Simulation summary

Si-substituted Hf0.5Zr0.5O2 with the tetragonal P42/nmc structure and an Si cation fraction of 6.25%, epitaxial constraint: polar phase (001), biaxial strain 0%, orientation of lowest energy for this phase, 1 SQS, Hf15Zr15Si2O64 by DFT-LDA (remark: not checked against measurements; the tetragonal cell is distorted, and is tetragonal only on average) → ⟨ε∞⟩ 5.19
loss of the cyclic C(CHCH3)CHCHCHCHCH ligand from adsorbed Mo(cyclo-C(CHCH3)CHCHCHCHCH) to the Mo(321) surface, leaving Mo* by RPBE//rev-vdW-DF2 (remark: no saddle, as the path falls straight to the products) → barrier along the proposed path, relative to the adsorbed reactant 0.45 eV
the reaction HCN* → CN* + H* on Si-terminated tetragonal WSi2(112) by optB88-vdW//rev-vdW-DF2 (remark: the same calculation in rev-vdW-DF2 missed its lab check; the surface itself rearranges) → barrier height from the adsorbed reactant to the transition state 1.33 eV
amorphous InGaZnO4 of low density (4.75 g/cm³), In atom (neighbours O at 2.09, 2.09, 2.13 and 2.13 Å; nearest metal Zn at 3.16 Å; 1.95 Å from the defect) at an O vacancy (charge +1; the missing O was bonded to 2 In and 1 Ga; nearest metals Ga at 1.7 Å, In at 2.0 Å, In at 2.3 Å, Ga at 3.3 Å and Zn at 3.8 Å) by HSE06 on r²SCAN geometries (remark: a learned potential made the glass; this form is never the stable one in HSE06) → spin-up minus spin-down s-electron count in the atomic PAW sphere 0.043 electrons, p spin population ρp inside the atom's PAW sphere 0.031 electrons, local d spin magnetization in the PAW sphere 0.011 electrons
Sc-substituted wurtzite AlN (25% cation-site substitution), 0 GPa, Al36Sc12N48 quasirandom supercell, single configuration, one polar domain by DFT (PBEsol) → piezoelectric tensor element e33 2.36 C m⁻², piezoelectric tensor element e31 -0.75 C m⁻², piezoelectric tensor element e15 -0.28 C m⁻², e31,f piezoelectric coefficient of a substrate-clamped film -2.10 C m⁻²
an O vacancy with added 2 H near the interface of amorphous HfO2 on amorphous InGa3Zn2O8, 0.2 Å into the amorphous HfO2 from interface 1 by TASK (remark: one site in one model; the passivant doesn't stay bonded at the defect; the same calculation in HSE06 missed its lab check) → E(+4/+2) − EV, with EV of amorphous InGa3Zn2O8 2.69 eV
H interstitial in amorphous In-Zn-O (In:Zn = 1:3) by DD-PBE0 (remark: a learned potential made the glass; not checked against measurements) → std. dev. over samples of the (+1/-1) CTL (lowest-energy site per charge state, hydride sites only at charge -1) 0.10 eV
hydrogenated amorphous silicon carbonitride (SiCN:H) with 39% H (modelled as Si36N22C28H54), reaction Si-C + H2S → Si-SH + H-C of one molecule with one Si-C bond, at one 1.92 Å bond picked for a low transition state, with the attacked Si bonded to 2 N and 2 C, and the leaving C to 1 H and 3 Si at angles of 93°, 102° and 146° to the bond, at the transition state by r²SCAN+rVV10 (remark: the glass is a bond-switching model; a higher saddle may lie on the way) → atoms-in-molecules (AIM) charge on the Si undergoing attack 2.79 e, Bader charge on the leaving C atom -1.74 e, QTAIM charge of the molecule's S atom -0.55 e, Bader charge q(H) of the transferred atom 0.20 e
single gas-phase pair of neutral Fe and I atoms, lowest of the calculated electronic states by scalar-relativistic r²SCAN → highest occupied one-electron energy level at an internuclear separation of 2.2 Å -4.28 eV
an isolated pair of neutral Ne and Pd atoms, lowest electronic state found, relative to the separate atoms by scalar-relativistic PBE0 (remark: not checked against measurements) → potential energy of interaction with the atoms 0.2 Å apart 8576.8 eV, potential energy of interaction with the atoms 0.25 Å apart 5280.2 eV, potential energy of interaction with the atoms 0.3 Å apart 3443.0 eV, potential energy of interaction with the atoms 0.35 Å apart 2369.3 eV, potential energy of interaction with the atoms 0.4 Å apart 1700.7 eV, potential energy of interaction with the atoms 0.45 Å apart 1242.1 eV
SnF2(NH2)(g) dissociating to SnF2(g) and NH2(g) by B2GP-PLYP-D3(BJ)//ωB97X-D3(BJ) (remark: not checked against measurements) → bond cleavage energy at 0 K 0.96 eV
Si-O• defect near the SiO2/Si(001) interface in interface model 4, 3.1 Å into the amorphous SiO2 from interface 2, EF at the VBM of Si, vs. H2 molecules by r2SCAN meta-GGA (remark: one site in one model; not checked against measurements) → formation energy relative to the H-passivated site (q = -1) 1.97 eV
C-type scandium sesquioxide, Vac(O)-Vac(Sc) pair, lowest-energy configuration for each charge state by DD-r²SCAN (remark: the supercell may bias an open shell's anisotropy; not checked against measurements) → lowest (most negative or least positive) strain derivative of the formation energy among defect orientations, (001) biaxial tension, charge state -2, Fermi level at the valence band maximum -104 meV/%, upper bound over defect orientations of the formation energy change per unit tensile biaxial strain in the (001) plane, charge -2, Fermi level at VBM -63 meV/%, dE_f/dε for uniaxial stress ∥ [110] (ε > 0 in tension, q = -2, EF = E_VBM, min. over orientations) -65 meV/%, formation energy change per unit tensile strain under [110] uniaxial stress, highest value over orientations, q = -2, EF at the valence band maximum 4 meV/%
electron-induced dipolar dissociation of gaseous WCl(NH2) into WCl⁺ and NH2⁻ by B2GP-PLYP-D3(BJ)//ωB97X-D3(BJ) (remark: not checked against measurements; a ground state's spin is unsure) → thermodynamic threshold (T = 0 K) 11.46 eV
O⁻ formation from gaseous P(O)H2 by electron-induced ion-pair dissociation, leaving PH2⁺ by ωB97M-V//ωB97X-D3(BJ) (remark: not checked against measurements) → thermodynamic threshold (T = 0 K) 12.83 eV
gas-phase reaction SiHCl3 → SiCl3 + H by a collision-limit estimate on r²SCAN-D4//PBE0-D3(BJ) with Lindemann falloff (remark: not checked against measurements) → log10 of the upper-bound rate coefficient in s⁻¹ (300 °C, 100 Pa N2 buffer gas) -17.6
amorphous indium-zinc oxide (1:1 In:Zn), O atom (bonded to 3 In and 1 Zn at 2.11 to 2.27 Å), quenched sample no. 3, free of defects by r²SCAN with semicore states (remark: such values missed their lab check; a learned potential made the glass) → ¹⁷O QCC (C_Q) -2.77 MHz
the gas-phase ion-pair formation e⁻ + WPhF5 → WPhF4⁺ + F⁻ + e⁻ by r²SCAN-D4//ωB97X-D3(BJ) (remark: not checked against measurements) → thermodynamic threshold (T = 0 K) 8.68 eV
α-trisilicon tetranitride, P(i) defect, chemical potentials referenced to the elemental phases by rev-vdW-DF2 with HSE06 band edges (remark: a lower state may be missing; not checked against measurements) → defect formation energy at mid-gap 4.88 eV, equilibrium charge state for a mid-gap Fermi level 0.00 e
Ir (iridium), Ag(Ir)-Vac(Ir) pair, in the lowest-energy configuration along its migration path by r2SCAN meta-GGA (remark: the same calculation in PBEsol missed its lab check) → relaxation volume -2.8 Å3
a-In–Ga–Zn–O with cation ratio In:Ga:Zn = 2:1:2, Zn atom (bonded to 4 O; 3.76 Å from the defect) at an O vacancy (charge 0; the missing O was bonded to 2 In and 2 Zn; nearest metals Zn at 1.6 Å, Zn at 1.7 Å, In at 1.9 Å, In at 2.6 Å and Ga at 3.4 Å) by LAK on r²SCAN geometries (remark: such values missed their lab check; a learned potential made the glass) → nuclear quadrupole coupling constant C_Q of ⁶⁷Zn 9.0 MHz
gaseous Ca(OH)2, name: dihydroxocalcium by B2GP-PLYP-D3(BJ)//ωB97X-D3(BJ) (remark: not checked against measurements) → vertical IE 9.67 eV, adiabatic ionization energy 8.97 eV, adiabatic electron affinity EA_ad 0.35 eV, anion vertical electron detachment energy (VEDE) 0.49 eV
normal Al-O bond near the interface of a-Al2O3 on a-InGaZnO4, 0.1 Å into the amorphous InGaZnO4 from interface 1, total charge 0, reaction: Al-O + H2 → Al-H + H-O by r2SCAN meta-GGA (remark: one path at one site in one model; the bonds that change differ from those named; not checked against measurements) → energy of the initial state with respect to the neutral site plus free H2 0.48 eV, final-state energy on the reaction path, measured from the unreacted neutral site and isolated H2 2.16 eV
a-In–Ga–Zn–O with cation ratio In:Ga:Zn = 4:1:1, Ga atom (bonded to 4 O; 2.60 Å from the defect) at an O vacancy (charge +2; the missing O was bonded to 3 In and 1 Ga; nearest metals In at 2.2 Å, In at 2.4 Å, Ga at 2.6 Å, In at 2.8 Å and In at 3.8 Å) by LAK on r²SCAN geometries (remark: such values missed their lab check; a learned potential made the glass) → ⁷¹Ga C_Q 25.9 MHz
β-phase Ga2O3 (C2/m) at a doping level of 1.6×10²¹ cm⁻³ (Si substituting for 4.17% of the Ga atoms), r2SCAN cell dimensions of the dopant-free crystal, periodic neutral dopants on 4-coordinate sites with O ligands, local point group m, spin-orbit effects excluded by HSE06 on r²SCAN geometries (remark: not checked against measurements) → electron Fermi energy referenced to the conduction band edge 1.414 eV
ScAg2In (space group #225), relaxed using the r2SCAN functional by HSE06 + Boltzmann transport with a constant relaxation time (remark: the same calculation in r2SCAN missed its lab check on Hall coefficients for a constant mean free path; the mean Hall coefficient's sign depends on the scattering that is assumed) → ordinary low-field Hall coefficient RH at 295 K (negative for electrons) -0.207 ×10⁻¹⁰ m³/C
a-In–Ga–Zn–O with cation ratio In:Ga:Zn = 1:3:2, O atom (bonded to 2 In and 1 Ga at 1.82 to 2.22 Å), quenched sample no. 7, free of defects by r²SCAN with semicore states (remark: such values missed their lab check; a learned potential made the glass) → ¹⁷O QCC (C_Q) 4.83 MHz
the gas-phase dissociative ionization e⁻ + SiFI → SiI + F⁺ + 2 e⁻ by ωB97M-V//ωB97X-D3(BJ) (remark: not checked against measurements) → thermodynamic threshold (T = 0 K) 23.65 eV
dissociative electron attachment to gas-phase GeBr3I yielding GeBr3⁻ + I by ωB97M-V//ωB97X-D3(BJ) (remark: not checked against measurements) → thermodynamic threshold (T = 0 K) -1.56 eV
cyclo[C(CH3)(SiH2)CHCHCHCH] adsorbed on Sc/Si-terminated ScSi(010) (axes c < a < b) by rev-vdW-DF2 (remark: the program warned about an electronic state) → Bader net charge Q_ads -0.92 e, ΔΦ_ads at an area of 1.16 nm² per adsorbate 0.23 eV, top harmonic vibrational frequency of the adsorbed species 3102 cm^-1
Al3Zr (zirconium trialuminide) (space group #139), zirconium atoms randomly occupying aluminum lattice sites, D023 phase, concentration of 16% on the Al sublattice, or 12.0 per 100 total lattice sites by DFT (PBEsol) → minimum interatomic distance r_min for Zr-Zr pairs 2.78 angstrom, minimum interatomic distance r_min for Zr-Al pairs 2.75 angstrom, minimum interatomic distance r_min for Al-Al pairs 2.65 angstrom
amorphous HfO2 surface bearing 6.7 OH groups per nm², reaction O-H* + Hf(MeCp)2Me(OMe) → O-Hf(MeCp)2Me* + MeOH (Hf(MeCp)2Me(OMe) = methoxo(methyl)bis(methylcyclopentadienyl)hafnium) at a full inhibitor layer of acetylacetone (enol) (bound by Hacac + OH* → C5H7O2* + H2O; 3.3 per nm²), lateral cell area 1.19 nm², under 10 Pa of gas by transition-state theory on optB88-vdW//r²SCAN+rVV10 (remark: not checked against measurements; a higher saddle may lie on the way; a lower path may exist; a spectator ligand has slipped on or left its metal; a surface atom is drawn up, over an unknown barrier; an unconfirmed saddle; one patch of a glass that a learned potential made; with estimated vibrations) → log k (base 10, k in s⁻¹) for the surface reaction from the adsorbed state at 250 °C -19.1